First-principles data

| Formula | Space group | System | Method | Remark | Result |
|---|---|---|---|---|---|
| orthorhombic TiRu₃O₈ | Immm | dilute Cu solute | r2SCAN meta-GGA | it replaces Ti; with a chemical potential of -7.78 eV for the replaced atom | heat of solution ΔH_sol from the pure element -0.07 eV |
| cubic Pt₇Cu | Fm3̄m | dilute Sr solute | r2SCAN meta-GGA | it replaces Cu; with a chemical potential of -0.66 eV for the replaced atom | heat of solution ΔH_sol from the pure element -1.11 eV |
| cubic YCu₆O₈ | Fm3̄m | dilute Cr solute | r2SCAN meta-GGA | it replaces Y; with a chemical potential of -8.09 eV for the replaced atom | heat of solution ΔH_sol from the pure element -3.93 eV |
| rhombohedral Al₈C₃N₄ | R3̄m | dilute Y_{Al} center | r2SCAN meta-GGA | with a chemical potential of -0.39 eV for the replaced atom | heat of solution ΔH_sol from the pure element -0.13 eV |
| CrGe | P213 | dilute As solute | r2SCAN meta-GGA | it replaces Ge; with a chemical potential of 0.0 eV for the replaced atom | heat of solution ΔH_sol from the pure element -0.18 eV |
| AlB2-type scandium diboride | P6/mmm | dilute O_{B} center | r2SCAN meta-GGA | with a chemical potential of -1.35 eV for the replaced atom | heat of solution ΔH_sol from the pure element -1.77 eV |
| orthorhombic Pd₃Te₂ | Cmcm | dilute Sn solute | r2SCAN meta-GGA | it replaces Te; with a chemical potential of -0.46 eV for the replaced atom | heat of solution ΔH_sol from the pure element -0.90 eV |
| Au | Fm-3m | dilute Bi solute | r2SCAN meta-GGA | it replaces Au | heat of solution ΔH_sol from the pure element 0.68 eV; enthalpy of dissolution per solute atom at saturation 0.71 eV; volume change of the host lattice 11.3 Å³ per solute atom; binding energy Eb of the most strongly bound adjacent solute–vacancy pair 0.21 eV |
| VGe2 | P6222 | dilute B solute on Ge's site | r2SCAN meta-GGA | with a chemical potential of 0.0 eV for the replaced atom | heat of solution ΔH_sol from the pure element 1.27 eV |
| beta-brass (CuZn) | - | dilute S solute | r2SCAN meta-GGA | it replaces Zn; with a chemical potential of -0.18 eV for the replaced atom | heat of solution ΔH_sol from the pure element 1.08 eV |
| hexagonal Cu₃Sn | P6₃/mmc | dilute Pt solute | r2SCAN meta-GGA | it replaces Cu; with a chemical potential of 0.0 eV for the replaced atom | heat of solution ΔH_sol from the pure element -0.81 eV |
| ThRhGa | P-62m | dilute Co solute | r2SCAN meta-GGA | it replaces Rh; with a chemical potential of -1.51 eV for the replaced atom | heat of solution ΔH_sol from the pure element -0.06 eV |
| monoclinic Ni₂GeSi | P2₁/m | dilute As solute | r2SCAN meta-GGA | it replaces Si; with a chemical potential of -0.53 eV for the replaced atom | heat of solution ΔH_sol from the pure element 0.07 eV |
| tetragonal CePd₂Si₂ | I4/mmm | dilute Ca solute | r2SCAN meta-GGA | it replaces Ce; with a chemical potential of -2.6 eV for the replaced atom | heat of solution ΔH_sol from the pure element -1.86 eV |
| hexagonal TaRu₃ | P6̄m2 | dilute Te solute | r2SCAN meta-GGA | it replaces Ta; with a chemical potential of -1.07 eV for the replaced atom | heat of solution ΔH_sol from the pure element -0.31 eV |
| hexagonal Ta₃AlC₂ | P6₃/mmc | dilute La solute | r2SCAN meta-GGA | it replaces Ta; with a chemical potential of -1.0 eV for the replaced atom | heat of solution ΔH_sol from the pure element 2.63 eV |